DFT results

With PBE0-D3(BJ), we obtain for the gas-phase reaction Ir(iPr-amd)3 → Ir(iPr-amd)2 + iPr-amd (iPr-amd: N,N'-diisopropylacetamidinato) a shortest Ir-N distance to the leaving ligand in the reactant of 2.080 Å, a longest Ir-N distance to the leaving ligand in the reactant of 2.086 Å, a total Wiberg-Mayer bond order to the leaving ligand of 0.94, a Bader charge on the leaving ligand in the reactant of -0.42 e and an electronic dissociation energy to unrelaxed fragments of 530 kJ/mol.